First-principles data

- Σ3 (11-1)/(-1-15)[1-10] asymmetric tilt grain boundary in fcc Cu, pulled along its normal at 0 K with the lateral lattice held, 39-site bicrystal 2.5 Å across at its narrowest with boundaries 14 Å apart, 450 eV cutoff: r2SCAN meta-GGA mean lateral stress at the highest normal stress, tension positive 11.0 GPa, in-plane shear stress on the boundary at peak normal stress 1.1 GPa